Simulation summary

orthorhombic MgSi2O5 (space group Pnna) / r2SCAN / density 2.32 g/cm³ / energy above competing phases 46 meV/atom / cohesive energy 6.16 eV/atom
orthorhombic BaPrAlO4 (space group P212121) / r2SCAN / density 5.97 g/cm³ / energy above competing phases -13 meV/atom